formula	symmetry	method	result
Re3P4	C2/m	DFT-r2SCAN	interband contribution to ε_2 at 0.5 eV 30; interband contribution to ε_2 at 0.75 eV 18; interband contribution to ε_2 at 1 eV 13; interband contribution to ε_2 at 1.25 eV 12; interband contribution to ε_2 at 1.5 eV 13; interband contribution to ε_2 at 2 eV 15
Hf5Rh4Pd	#123	DFT-r2SCAN	interband contribution to ε_2 at 3 eV 6.8; interband contribution to ε_2 at 5 eV 13
ordered Mg0.75Zn0.25In3	#123	DFT-r2SCAN	interband contribution to ε_2 at 3 eV 4.0; interband contribution to ε_2 at 5 eV 0.88
Sc2MgPt9	#123	DFT-r2SCAN	interband contribution to ε_2 at 0.5 eV 42; interband contribution to ε_2 at 0.75 eV 30; interband contribution to ε_2 at 1 eV 24; interband contribution to ε_2 at 1.25 eV 24; interband contribution to ε_2 at 1.5 eV 22; interband contribution to ε_2 at 2 eV 27
Sr5Mg4In	#123	DFT-r2SCAN	interband contribution to ε_2 at 3 eV 4.9; interband contribution to ε_2 at 5 eV 1.7
Sc3Mg2Pd3	Immm	DFT-r2SCAN	interband contribution to ε_2 at 0.5 eV 84; interband contribution to ε_2 at 0.75 eV 51; interband contribution to ε_2 at 1 eV 28; interband contribution to ε_2 at 1.25 eV 17; interband contribution to ε_2 at 1.5 eV 11; interband contribution to ε_2 at 2 eV 7.2
YThPd2	#38	DFT-r2SCAN	interband contribution to ε_2 at 0.5 eV 79; interband contribution to ε_2 at 0.75 eV 46; interband contribution to ε_2 at 1 eV 26; interband contribution to ε_2 at 1.25 eV 19; interband contribution to ε_2 at 1.5 eV 17; interband contribution to ε_2 at 2 eV 15
CaIn2SnTe4	#10	r2SCAN+rVV10	interband contribution to ε_2 at 0.5 eV 36; interband contribution to ε_2 at 0.75 eV 20; interband contribution to ε_2 at 1 eV 7.8; interband contribution to ε_2 at 1.25 eV 3.7; interband contribution to ε_2 at 1.5 eV 4.8; interband contribution to ε_2 at 2 eV 22
MgAg3Sn	Cmcm	DFT-r2SCAN	interband contribution to ε_2 at 3 eV 12; interband contribution to ε_2 at 5 eV 3.5
Y2Ir5GeB2	#127	DFT-r2SCAN	interband contribution to ε_2 at 3 eV 16; interband contribution to ε_2 at 5 eV 11
TaNbFe2	P4/mmm	DFT-r2SCAN	interband contribution to ε_2 at 3 eV 21; interband contribution to ε_2 at 5 eV 14
La2MgIn3	#69	DFT-r2SCAN	interband contribution to ε_2 at 3 eV 12; interband contribution to ε_2 at 5 eV 6.7
La2Pt3Ga2	#63	DFT-r2SCAN	interband contribution to ε_2 at 0.5 eV 92; interband contribution to ε_2 at 0.75 eV 47; interband contribution to ε_2 at 1 eV 31; interband contribution to ε_2 at 1.25 eV 24; interband contribution to ε_2 at 1.5 eV 18; interband contribution to ε_2 at 2 eV 14
Mg3Rh2Ag3	P-62m	DFT-r2SCAN	interband contribution to ε_2 at 0.5 eV 84; interband contribution to ε_2 at 0.75 eV 41; interband contribution to ε_2 at 1 eV 21; interband contribution to ε_2 at 1.25 eV 22; interband contribution to ε_2 at 1.5 eV 20; interband contribution to ε_2 at 2 eV 13
Ca2HfPt4Ge3	#115	DFT-r2SCAN	interband contribution to ε_2 at 0.5 eV 59; interband contribution to ε_2 at 0.75 eV 36; interband contribution to ε_2 at 1 eV 23; interband contribution to ε_2 at 1.25 eV 17; interband contribution to ε_2 at 1.5 eV 17; interband contribution to ε_2 at 2 eV 13
Sc3Pd2Ga9	#71	DFT-r2SCAN	interband contribution to ε_2 at 0.5 eV 59; interband contribution to ε_2 at 0.75 eV 42; interband contribution to ε_2 at 1 eV 38; interband contribution to ε_2 at 1.25 eV 31; interband contribution to ε_2 at 1.5 eV 36; interband contribution to ε_2 at 2 eV 34
BaCu2P2	#139	DFT-r2SCAN	interband contribution to ε_2 at 3 eV 12; interband contribution to ε_2 at 5 eV 8.9
MoMnB2	#38	DFT-r2SCAN	interband contribution to ε_2 at 0.5 eV 63; interband contribution to ε_2 at 0.75 eV 55; interband contribution to ε_2 at 1 eV 46; interband contribution to ε_2 at 1.25 eV 36; interband contribution to ε_2 at 1.5 eV 29; interband contribution to ε_2 at 2 eV 30
Ta3NiC	#63	DFT-r2SCAN	interband contribution to ε_2 at 0.5 eV 59; interband contribution to ε_2 at 0.75 eV 48; interband contribution to ε_2 at 1 eV 32; interband contribution to ε_2 at 1.25 eV 24; interband contribution to ε_2 at 1.5 eV 27; interband contribution to ε_2 at 2 eV 23
BiMn2PtO8	#65	r2SCAN+U	interband contribution to ε_2 at 0.5 eV 11; interband contribution to ε_2 at 0.75 eV 5.6; interband contribution to ε_2 at 1 eV 3.3; interband contribution to ε_2 at 1.25 eV 4.5; interband contribution to ε_2 at 1.5 eV 4.6; interband contribution to ε_2 at 2 eV 3.4
YSc2ZrAs4	#10	DFT-r2SCAN	interband contribution to ε_2 at 0.5 eV 3.6; interband contribution to ε_2 at 0.75 eV 5.4; interband contribution to ε_2 at 1 eV 7.4; interband contribution to ε_2 at 1.25 eV 8.7; interband contribution to ε_2 at 1.5 eV 9.1; interband contribution to ε_2 at 2 eV 11
Ca10Pt7Si3	#193	DFT-r2SCAN	interband contribution to ε_2 at 3 eV 7.1; interband contribution to ε_2 at 5 eV 5.3
Ag6InGa5	C2/m	DFT-r2SCAN	interband contribution to ε_2 at 3 eV 7.5; interband contribution to ε_2 at 5 eV 4.3
Ta2VC2	#166	DFT-r2SCAN	interband contribution to ε_2 at 3 eV 20; interband contribution to ε_2 at 5 eV 11